Calculated properties

Crystal; System; Method; Remark; Result
HfO2(001) (monoclinic, clean surface); "surface Hf atom (bonded to 6 O; 0.9 Å below the adsorbate-free surface's top heavy atom) beside reacted SiH4 (split into SiH3 (on Hf and O) and H (on Hf)), coverage = 0.95/nm2"; r2SCAN ΔSCF on r2SCAN+rVV10 geometries; "its lab check passed, but had no case like this; the surface is metastable, as it has a lower form; other products may be lower; less sure for a transition metal in a compound"; "Hf 4f7/2 chemical shift referenced to the substrate's own Hf 4f7/2 line 0.00 eV; initial-state term of ΔE_B(Hf 4f7/2) relative to the substrate line -0.16 eV; final-state contribution to the Hf 4f7/2 core-level shift relative to the substrate peak 0.16 eV"
α-cristobalite SiO2(101) with 4.9 single silanols per nm²; "Hf atom (in C13H17HfO; bonded to O and 10 C, and to O of the surface) of the adsorbed product of the step O-H* + Hf(MeCp)2Me(OMe) → O-Hf(MeCp)2(OMe)* + CH4, coverage 0.61 per nm²"; PBEsol ΔSCF on r2SCAN+rVV10 geometries; "not checked against measurements; the product may have lower forms; less sure for a transition metal in a compound"; core-level Hf 4f7/2 binding-energy shift (relative to Hf bonded to O and 11 C in gaseous Hf(MeCp)2Me(OMe)) 0.97 eV
bare TiN(100); Hf atom (bonded to 4 I, and to N of the surface) of intact adsorbed HfI4, coverage 0.86 per nm²; PBEsol ΔSCF on r2SCAN+rVV10 geometries; "not checked against measurements; less sure for a transition metal in a compound"; hafnium 4f7/2 core-electron binding energy shift (ΔCEBE) from Hf bonded to 4 I in gaseous HfI4, after addition of the work function of the surface without adsorbate -4.55 eV
unpassivated silicon (100) in the p(2×2) tilted-dimer structure; "Hf atom (in C9H24HfN3; bonded to 3 N, and to Si of the surface) of the adsorbed product of the step Hf(NEtMe)4 → Hf(NEtMe)3* + NEtMe*, coverage = 0.85/nm2"; r2SCAN ΔSCF on r2SCAN+rVV10 geometries; "not checked against measurements; the product may have lower forms; less sure, as electrons probably drifted into a level that the hole pulls down; less sure for a transition metal in a compound"; "ΔE_B(Hf 4f7/2) relative to Hf with 4 N nearest neighbors in gas-phase Hf(NEtMe)4 0.73 eV; final-state (screening) part of the Hf 4f7/2 shift (relative to Hf bonded to 4 N in gaseous Hf(NEtMe)4) -1.92 eV"
bare NiAl(110); Hf atom (bonded to 3 N and 5 C) of intact adsorbed HfCp(NMe2)3, coverage 1.08 per nm²; r2SCAN ΔSCF on r2SCAN+rVV10 geometries; "not checked against measurements; the hole is probably overscreened in this small cell; a charge-transfer final state, so the main line may lie higher; less sure for a transition metal in a compound"; "core-level Hf 4f7/2 binding-energy shift (relative to Hf bonded to 3 N and 5 C in gaseous HfCp(NMe2)3, after adding the adsorbate-free surface's work function) 0.76 eV; final-state (screening) part of the Hf 4f7/2 shift (relative to Hf bonded to 3 N and 5 C in gaseous HfCp(NMe2)3, after adding the adsorbate-free surface's work function) -1.49 eV"
bare Cu(111); Hf atom (bonded to 4 Br, and to 3 Cu of the surface) of intact adsorbed HfBr4, coverage 1.14 per nm²; RPBE ΔSCF on r2SCAN+rVV10 geometries; "not checked against measurements; less sure for a transition metal in a compound"; hafnium 4f7/2 core-electron binding energy shift (ΔCEBE) from Hf bonded to 4 Br in gaseous HfBr4, after addition of the work function of the surface without adsorbate -3.09 eV
β-Si3N4(0001) slab terminated by 6.0 NH2 and 6.0 NH per square nanometer of surface; Hf atom (bonded to 4 O, and to N of the surface) of intact adsorbed Hf(OiPr)4, coverage = 0.67/nm2; r2SCAN ΔSCF on r2SCAN+rVV10 geometries; "not checked against measurements; less sure for a transition metal in a compound"; "core-level Hf 4f7/2 binding-energy shift (relative to Hf bonded to 4 O in gaseous Hf(OiPr)4) -1.15 eV; initial-state part of the Hf 4f7/2 shift (relative to Hf bonded to 4 O in gaseous Hf(OiPr)4) -0.28 eV; final-state (screening) part of the Hf 4f7/2 shift (relative to Hf bonded to 4 O in gaseous Hf(OiPr)4) -0.87 eV"
O-covered Mo(110) (0.50 ML, threefold sites, 2×1); Hf atom (bonded to 3 N and 5 C, and to 2 O of the surface) of intact adsorbed HfCp(NMe2)3, coverage = 0.89/nm2; PBEsol ΔSCF on r2SCAN+rVV10 geometries; "not checked against measurements; at best metastable, as a reacted form is lower; less sure for a transition metal in a compound"; core-level Hf 4f7/2 binding-energy shift (relative to Hf bonded to 3 N and 5 C in gaseous HfCp(NMe2)3, after adding the adsorbate-free surface's work function) 1.04 eV